Simulation summary

Task: estimate the HSE06 result for FePSe (No. 14).
Answer: calculated band gap 2.1 eV